Calculated properties

Task: estimate the r2SCAN meta-GGA result for a Ga atom (bonded to 4 O; 3.30 Å from the defect) at interstitial H (charge -1; as H on metal; nearest metals Ga at 1.6 Å, Ga at 2.3 Å, Ga at 2.8 Å, Ga at 2.9 Å and Zn at 3.0 Å) in amorphous gallium-zinc oxide (5:1 Ga:Zn) (remark: such values missed their lab check; a learned potential made the glass; usually not the lowest form at this charge).
Answer: ⁷¹Ga QCC (C_Q) -14.2 MHz and η (EFG) 0.78

Q: What does r2SCAN meta-GGA give for a Ga atom (bonded to 5 O; 3.42 Å from the defect) at an O vacancy holding two H (charge 0; as two H on metals; the missing O was bonded to 2 In and 2 Ga; nearest metals Ga at 2.2 Å, Ga at 2.2 Å, In at 2.3 Å, In at 2.8 Å and In at 3.4 Å) in amorphous In-Ga oxide (In:Ga = 1:1) (remark: such values missed their lab check; a learned potential made the glass)?
A: The ⁷¹Ga QCC (C_Q) is -14.9 MHz and the η (EFG) is 0.35.

Task: estimate the r2SCAN meta-GGA result for a Ga atom (bonded to 4 O; to 5 O without the defect; 2.28 Å from the defect) at an O vacancy holding two H (charge 0; as two H on metals; the missing O was bonded to 2 In, 1 Ga and 1 Zn; nearest metals In at 2.0 Å, In at 2.2 Å, Ga at 2.3 Å, Zn at 2.8 Å and Ga at 3.3 Å) in amorphous In-Ga-Zn-O (In:Ga:Zn = 3:1:2) (remark: such values missed their lab check; a learned potential made the glass; includes a lasting rearrangement of the glass).
Answer: ⁷¹Ga QCC (C_Q) 12.6 MHz and η (EFG) 0.54

Q: What does r2SCAN meta-GGA give for a Ga atom (bonded to 4 O; to 5 O without the defect; 2.10 Å from the defect) at an O vacancy (charge +2; the missing O was bonded to 2 In and 2 Ga; nearest metals Ga at 2.1 Å, In at 2.3 Å, Ga at 2.4 Å, In at 2.7 Å and Ga at 3.3 Å) in amorphous In-Ga-Zn-O (In:Ga:Zn = 2:3:1) (remark: such values missed their lab check; a learned potential made the glass; the sign means little, as η is near 1)?
A: The ⁷¹Ga QCC (C_Q) is 17.3 MHz and the η (EFG) is 0.92.

Q: What does r2SCAN meta-GGA give for a Ga atom (bonded to 4 O; 3.33 Å from the defect) at interstitial H (charge -1; as a hydroxyl; nearest metals Ga at 2.4 Å, Zn at 2.5 Å, Zn at 3.1 Å, Ga at 3.1 Å and Zn at 3.2 Å) in amorphous Ga-Zn oxide (Ga:Zn = 2:1) (remark: such values missed their lab check; a learned potential made the glass; it may ionize in a larger cell; metals trap two of the electrons)?
A: The ⁷¹Ga QCC (C_Q) is 29.2 MHz and the η (EFG) is 0.66.

Q: What does HSE06 on r²SCAN geometries give for a Ga atom (bonded to 4 O; 3.87 Å from the defect) at interstitial H (charge -1; as a hydroxyl; nearest metals Zn at 2.5 Å, Zn at 2.5 Å, Zn at 3.3 Å, Zn at 3.4 Å and Zn at 3.6 Å) in amorphous gallium-zinc oxide (1:5 Ga:Zn) (remark: such values missed their lab check; a learned potential made the glass; it may ionize in a larger cell; metals trap two of the electrons, and in HSE06 such forms are almost never as stable as charge +1)?
A: The ⁷¹Ga QCC (C_Q) is 11.1 MHz.

Q: What does r2SCAN meta-GGA give for a Ga atom (bonded to 4 O; 3.03 Å from the defect) at interstitial H (charge -1; as H on metal; nearest metals Ga at 1.5 Å, Ga at 3.0 Å, Ga at 3.0 Å, Ga at 3.2 Å and Ga at 3.3 Å) in amorphous indium-gallium oxide (1:5 In:Ga) (remark: such values missed their lab check; a learned potential made the glass; usually not the lowest form at this charge)?
A: The ⁷¹Ga QCC (C_Q) is -22.9 MHz and the η (EFG) is 0.79.

Q: What does LAK on r²SCAN geometries give for a Ga atom (bonded to 4 O; 2.78 Å from the defect) at interstitial H (charge -1; as a hydroxyl; nearest metals Zn at 2.4 Å, Zn at 2.4 Å, Ga at 2.8 Å, In at 2.9 Å and Ga at 3.0 Å) in amorphous In-Ga-Zn oxide (In:Ga:Zn = 2:1:1) (remark: such values missed their lab check; a learned potential made the glass; it may ionize in a larger cell; metals trap two of the electrons, and in HSE06 such forms are almost never as stable as charge +1)?
A: The ⁷¹Ga QCC (C_Q) is 23.5 MHz.

Q: What does LAK on r²SCAN geometries give for a Ga atom (bonded to 4 O; 3.70 Å from the defect) at interstitial H (charge -1; as a hydroxyl; nearest metals Ga at 2.5 Å, In at 2.7 Å, Ga at 2.8 Å, Ga at 3.0 Å and In at 3.1 Å) in amorphous indium-gallium oxide (1:2 In:Ga) (remark: such values missed their lab check; a learned potential made the glass; metals trap two of the electrons, and in HSE06 such forms are almost never as stable as charge +1; the sign means little, as η is near 1)?
A: The ⁷¹Ga QCC (C_Q) is -24.0 MHz.

Q: What does HSE06 on r²SCAN geometries give for a Ga atom (bonded to 4 O at 1.82 to 1.86 Å) in amorphous gallium-zinc oxide (1:1 Ga:Zn) (defect-free, quenched sample 7) (remark: such values missed their lab check; a learned potential made the glass)?
A: The ⁷¹Ga QCC (C_Q) is 7.7 MHz.

Task: estimate the r2SCAN meta-GGA result for a Ga atom (bonded to 4 O; 3.73 Å from the defect) at an O vacancy holding two H (charge +2; as one H on metal and a hydroxyl; the missing O was bonded to 1 Ga and 3 Zn; nearest metals Zn at 1.7 Å, Zn at 2.0 Å, Zn at 2.9 Å, Ga at 3.0 Å and Zn at 3.1 Å) in amorphous Ga-Zn oxide (Ga:Zn = 1:2) (remark: such values missed their lab check; a learned potential made the glass; includes a lasting rearrangement of the glass).
Answer: ⁷¹Ga QCC (C_Q) -13.7 MHz and η (EFG) 0.59

Q: What does r2SCAN meta-GGA give for a Ga atom (neighbours O at 1.83, 1.85 and 1.87 Å; H at 1.61 Å; nearest metal Zn at 3.02 Å; 1.61 Å from the defect) at an O vacancy holding one H (charge +1; as H on metal; the missing O was bonded to 2 Ga and 2 Zn; nearest metals Ga at 1.8 Å, Ga at 1.9 Å, Zn at 2.5 Å, Zn at 2.7 Å and Zn at 3.3 Å) in amorphous In-Ga-Zn-O (In:Ga:Zn = 1:1:4) (remark: such values missed their lab check; a learned potential made the glass; includes a lasting rearrangement of the glass)?
A: The ⁷¹Ga QCC (C_Q) is 9.8 MHz and the η (EFG) is 0.63.